First-principles data

* CaNb<sub>6</sub>Sn<sub>6</sub> (#191), Ga atom occupying a Sn lattice site (site 1 of 3), substituted fraction x = 1/12: TM density of states within about 0.4 eV of the Fermi energy 0.579 states/eV per atom